Mg on Al's site next to Ti on Al's site in wurtzite AlN (P63mc) (in its lowest form at each charge) was studied in r²SCAN (remark: not checked against measurements), where its relaxation volume in charge state 0 equals 7.3 Å3, its strain derivative of the formation energy in charge state 0 under tensile biaxial strain in the (001) plane equals -196 meV/% and its slope of defect formation energy vs. axial tensile strain, uniaxial stress in the [100] direction, q = 0 equals -70 meV/%.